## orthorhombic intermetallic Cr<sub>5</sub>Fe<sub>3</sub> (Cmmm)
r²SCAN results
density of states within about 0.2 eV of the Fermi level: 0.635 states/eV per atom
spin polarisation near the Fermi level: 16.46 %
largest spin moment on one atom: 2.695 μB

## hexagonal intermetallic CaIn<sub>3</sub> (P6<sub>3</sub>/mmc), neutral boron in an interstitial position, 24-atom cell, Ca-rich
r²SCAN results
formation energy: 1.9 eV

## rhombohedral titanium niobium molybdenum carbide Ti<sub>2</sub>NbMoC<sub>4</sub> (R-3m)
PET-OMAD-S (machine-learned potential) results
volume: 10 Å³ per atom

## tetragonal intermetallic TaWMo<sub>14</sub> (P4/mmm), neutral tantalum on the molybdenum site (site 5 of 5), 32-atom cell
r²SCAN results
density of states within about 0.4 eV of the Fermi level: 0.511 states/eV per atom